Calculated properties

PET-OMAD-S (machine-learned potential) gives MgCu2-type ScNi2 (biaxially strained by +1% in the (001) plane, cell otherwise fixed) a strain energy of 2.603 meV/atom and a mean in-plane stress (negative in compression) of 3.089 GPa.
GGA-PBEsol gives zinc blende SiGe (-1% equibiaxial strain in (001)) a strain energy of 2.068 meV/atom and a mean in-plane stress (negative in compression) of -1.532 GPa.
GGA-PBEsol predicts that MgSnAs2 (R3m, no. 160) (uniaxial strain ε = -3% along [0001]) has a strain energy of 4.367 meV/atom and a longitudinal stress in uniaxial tension (+) or compression (−) of -1.655 GPa.
CHGNet 0.3.0 (machine-learned potential) gives TaNbS2F4 (P4/mmm, no. 123) (uniaxial strain ε = -2% along [100]) (remark: doubtful: the cell isn't fully relaxed) a strain energy of 6.611 meV/atom and a longitudinal stress in uniaxial tension (+) or compression (−) of -5.026 GPa.